{"formula": "CaRb₂Cl₂I₂", "sg": "I4/mmm", "case": "(001) plane strained biaxially by +2%, remaining dimensions unchanged", "xc": "DFT (r2SCAN)", "mean nearest-neighbour (NN) spacing [Å]": 3.114, "shortest bond length from Ca to its first coordination sphere [Å]": 2.743, "distance from Ca to its farthest first-shell neighbor [Å]": 2.743}
{"formula": "Zn₂CdSeTe₂", "sg": "P2", "case": "+2.4% [010] uniaxial strain, lateral dimensions fixed", "xc": "hybrid DFT (HSE06)", "mean nearest-neighbour (NN) spacing [Å]": 2.658, "shortest bond length from Te to its first coordination sphere [Å]": 2.686, "distance from Te to its farthest first-shell neighbor [Å]": 2.872}